crystal, case, theory, remark, principal ¹¹B hyperfine value (smallest in size) [MHz], principal ¹¹B hyperfine value (middle in size) [MHz], principal ¹¹B hyperfine value (largest in size) [MHz], core-polarization part of the isotropic ¹¹B hyperfine coupling [MHz]
c-BN, "B-site Mg (MgB), charge 0, spin 1/2, about C3v symmetry, nucleus: B with 4 N at 1.55 to 1.57 Å, 2.74 Å from the atom with the most spin, mean of 3 alike", HSE06 hybrid DFT, in a test radical the isotropic part was over 25% off the all-electron value, -3.30, -4.68, -5.41, 0.47